First-principles data

formula; symmetry; system; functional; result
wurtzite zinc(II) sulfide; -; Au replacing Zn (Au_Zn), 12.5% Au doping; PBEsol; "lattice parameter a 3.785 Å; unit cell dimension c 6.297 Å; mean distance between the dopant and its 4 nearest neighbours 2.419 Å; volume change per atom 1.405 %"
ordered Cd0.5Hg0.5S0.5Se0.5(11-20); No. 160; film thickness 6.4 Å; PBEsol; γ_surf 0.31 J/m²
Hf2ZrC3; Immm; (001) surface, 9.8 Å film; LDA; electronic density of states near the Fermi level (within about 0.2 eV) 0.361 states/eV per atom
MoReS4 (molybdenum rhenium sulfide); No. 12; 2D sheet, number of layers: 1; rev-vdW-DF2; calculated bandgap 0.00 eV